formula & space group & functional & remark & DFT-RPBE energy of side-by-side H$_2$S dissociation products [eV] \\
\hline
YPd$_2$Ga(101) slab & Pnma, #62 & RPBE & on (101), next to Pd and Y & -1.73 \\
Tb$_5$Pd$_2$Sb(001) slab & I4/mcm, #140 & RPBE & on the Sb side of (001), S next to Tb, H to Pd and Tb & -1.72 \\